r²SCAN+rVV10 predicts that trigonal MnSbTe$_2$Br [P3m1, trigonal] has a conduction-band density of states effective mass of 0.95 m0, a m*$_e$ along the lightest axis of 0.25 m0, a heaviest principal electron mass of 2.08 m0, an interband spacing to the next-higher band at the electron band edge of 0.28 eV, a valence-band DOS effective mass of 3.31 m0 and a m$_h$* along the lightest direction of 0.53 m0.